## bare W(110), HfCl4 adsorbed on a full inhibitor layer of 1-octanethiol (bound by OctSH → C8H17S* + ½ H2; 6.1 per nm²), 1.48 nm² cell, gas at 10 Pa
transition-state theory on rev-vdW-DF2//r2SCAN+rVV10 results
remark: not checked against measurements; with estimated vibrations
log10 of the fractional coverage of physisorbed or chemisorbed intact molecules in equilibrium with the gas at 250 °C, not counting reactions: -11.0

## amorphous HfO₂ with 6.7 OH/nm², reaction [C3H3N2]H* + Hf(NMe2)4 → [C3H3N2]Hf(NMe2)3* + HNMe2 (Hf(NMe2)4 = tetrakis(dimethylamido)hafnium) at a full inhibitor layer of imidazole (bound by imidazole + OH* → C3H3N2* + H2O; 3.3 per nm²), less one molecule per cell,, in-plane cell area 1.19 nm², pressure of the gas 10 Pa
transition-state theory on optB88-vdW//r2SCAN+rVV10 results
remark: not checked against measurements; an unconfirmed saddle; one patch of a glass that a learned potential made; other bonds change too; with estimated vibrations
common logarithm of the net per-site reaction rate in s⁻¹ at 150 °C, competition from other reactions ignored: 4.1
common logarithm of the net per-site reaction rate in s⁻¹ at 250 °C, competition from other reactions ignored: 4.1
common logarithm of the net per-site reaction rate in s⁻¹ at 350 °C, competition from other reactions ignored: 4.0